{"compound": "Hg2ZnTe3", "space_group": "Cc", "method": "r2SCAN+SOC", "remark": "doubtful: it includes the strain energy of another functional's geometry", "ΔHf [eV atom⁻¹]": -0.3}
{"compound": "In3PAs2", "space_group": "Pm", "method": "r2SCAN-L", "ΔHf [eV atom⁻¹]": -0.3}
{"compound": "BaSrZn4AlSn3", "space_group": "I212121", "method": "DFT (r2SCAN)", "ΔHf [eV atom⁻¹]": -0.4}
{"compound": "TiHf5Zr3", "space_group": "P-62m", "method": "OFR2", "ΔHf [eV atom⁻¹]": 0.0}
{"compound": "ZrTaCoSi2", "space_group": "I-4m2", "method": "hybrid DFT (HSE06)", "remark": "doubtful: it includes the strain energy of another functional's geometry", "ΔHf [eV atom⁻¹]": -0.5}
{"compound": "TaV4Mo5", "space_group": "P4/mmm", "method": "DFT (r2SCAN)", "ΔHf [eV atom⁻¹]": -0.1}
{"compound": "AlNbO4", "space_group": "P2", "method": "MACE-MPA-0 (machine-learned potential)", "ΔHf [eV atom⁻¹]": -2.8}
{"compound": "BaGa2Ge2", "space_group": "P-3m1", "method": "SevenNet-l3i5 (machine-learned potential)", "ΔHf [eV atom⁻¹]": -0.4}
{"compound": "ZrTi2Te4", "space_group": "C2/m", "method": "DFT (r2SCAN)", "ΔHf [eV atom⁻¹]": -0.9}
{"compound": "Ta3In2Se6", "space_group": "R32", "method": "vdW-DF3-opt1", "remark": "doubtful: it includes the strain energy of another functional's geometry", "ΔHf [eV atom⁻¹]": -0.7}
{"compound": "BeZn3SeS3", "space_group": "R3m", "method": "hybrid DFT (HSE06)", "ΔHf [eV atom⁻¹]": -1.0}
{"compound": "Sc6Rh5Ge", "space_group": "Immm", "method": "BEEF-vdW", "remark": "doubtful: it includes the strain energy of another functional's geometry", "ΔHf [eV atom⁻¹]": -0.9}
{"compound": "Zr3O2", "space_group": "R-3c", "method": "DFT (LDA)", "remark": "doubtful: it includes the strain energy of another functional's geometry", "ΔHf [eV atom⁻¹]": -2.5}
{"compound": "InSn3Se4", "space_group": "P4/mmm", "method": "r2SCAN+SOC", "remark": "doubtful: it includes the strain energy of another functional's geometry", "ΔHf [eV atom⁻¹]": -0.4}
{"compound": "Ba2C2Cl", "space_group": "C2/c", "method": "MACE-MPA-0 (machine-learned potential)", "ΔHf [eV atom⁻¹]": -0.9}
{"compound": "ZrTa2NbN4", "space_group": "P4mm", "method": "PET-MAD-S 1.6 (machine-learned potential)", "ΔHf [eV atom⁻¹]": -1.3}
{"compound": "Pt2Sn2MoWS12", "space_group": "C2", "method": "rev-vdW-DF2", "ΔHf [eV atom⁻¹]": -0.5}
{"compound": "MgSc2N", "space_group": "P63/mmc", "method": "GAM", "remark": "doubtful: it includes the strain energy of another functional's geometry", "ΔHf [eV atom⁻¹]": -0.6}
{"compound": "Sr2CdPAs", "space_group": "Cmc21", "method": "SevenNet-0 (machine-learned potential)", "ΔHf [eV atom⁻¹]": -0.9}
{"compound": "IrPt3", "space_group": "Pm-3m", "method": "DFT (r2SCAN)", "ΔHf [eV atom⁻¹]": 0.1}
{"compound": "Mg5SSe4", "space_group": "Immm", "method": "DFT (PBEsol)", "ΔHf [eV atom⁻¹]": -1.3}
{"compound": "SnSi3C2Ge2", "space_group": "Fmm2", "method": "DFT (r2SCAN)", "ΔHf [eV atom⁻¹]": 0.3}
{"compound": "BaGeAs2", "space_group": "I-42d", "method": "DFT (r2SCAN)", "ΔHf [eV atom⁻¹]": -0.7}
{"compound": "TiTaNb2N4", "space_group": "P4mm", "method": "hybrid DFT (HSE06)", "remark": "doubtful: it includes the strain energy of another functional's geometry", "ΔHf [eV atom⁻¹]": -1.2}
{"compound": "Ag5AuSn2", "space_group": "Amm2", "method": "DFT (r2SCAN)", "ΔHf [eV atom⁻¹]": 0.1}
{"compound": "Zr2VN2", "space_group": "C2/m", "method": "PET-MAD-S 1.6 (machine-learned potential)", "ΔHf [eV atom⁻¹]": -1.5}
{"compound": "SrAu2SnSeS3", "space_group": "P1", "method": "BLYP", "remark": "doubtful: it includes the strain energy of another functional's geometry", "ΔHf [eV atom⁻¹]": -0.7}
{"compound": "La2GeS5", "space_group": "Pbam", "method": "SevenNet-l3i5 (machine-learned potential)", "ΔHf [eV atom⁻¹]": -1.5}
{"compound": "eulytite (Bi4Si3O12)", "method": "WC", "remark": "doubtful: it includes the strain energy of another functional's geometry", "ΔHf [eV atom⁻¹]": -2.1}
{"compound": "ordered Mg0.4Zn0.6Se", "space_group": "I-4m2", "method": "hybrid DFT (HSE06)", "ΔHf [eV atom⁻¹]": -1.1}
{"compound": "Cu4In4Te3SeS4", "space_group": "P1", "method": "DFT (LDA)", "remark": "doubtful: it includes the strain energy of another functional's geometry", "ΔHf [eV atom⁻¹]": -0.4}
{"compound": "Fe8Pt", "space_group": "I4/mmm", "method": "DFT (PBEsol)", "ΔHf [eV atom⁻¹]": 0.0}